formula	symmetry	functional	result
YPd4Au3O12	Im-3	DFT (r2SCAN)	field gradient Vzz (Au) -15.2 ×10²¹ V/m²; field gradient's asymmetry (Au) 0.48; quadrupole coupling size (Au) 201 MHz; highest NQR line (Au) 104 MHz
NbPt2Cu	I4/mmm	DFT (r2SCAN)	field gradient Vzz (Pt) -4.58 ×10²¹ V/m²; field gradient's asymmetry (Pt) 0.00
Sc2HfRh	P4/mmm	DFT (r2SCAN)	field gradient Vzz (Sc) -0.60 ×10²¹ V/m²; field gradient's asymmetry (Sc) 0.00; quadrupole coupling size (Sc) 3.17 MHz; highest NQR line (Sc) 0.679 MHz; field gradient Vzz (Hf) 13.3 ×10²¹ V/m²; field gradient's asymmetry (Hf) 0.00
YIrGe2	Immm	DFT (r2SCAN)	field gradient Vzz (Ir) -15.4 ×10²¹ V/m²; field gradient's asymmetry (Ir) 0.75; quadrupole coupling size (Ir) 305 MHz; highest NQR line (Ir) 166 MHz
Cu2InIrO6	C2/c	r2SCAN+U	field gradient Vzz (Ir) 15.4 ×10²¹ V/m²; field gradient's asymmetry (Ir) 0.10; quadrupole coupling size (Ir) 305 MHz; highest NQR line (Ir) 153 MHz
Sr2AuZn3	Fmmm	DFT (r2SCAN)	field gradient Vzz (Au) 26.5 ×10²¹ V/m²; field gradient's asymmetry (Au) 0.05; quadrupole coupling size (Au) 351 MHz; highest NQR line (Au) 176 MHz
Ag2AuGa	Pnma	DFT (r2SCAN)	field gradient Vzz (Au) 20.4 ×10²¹ V/m²; field gradient's asymmetry (Au) 0.26; quadrupole coupling size (Au) 270 MHz; highest NQR line (Au) 136 MHz
BaCa3Pt	Pmn21	r2SCAN+rVV10	field gradient Vzz (Pt) 13.5 ×10²¹ V/m²; field gradient's asymmetry (Pt) 0.05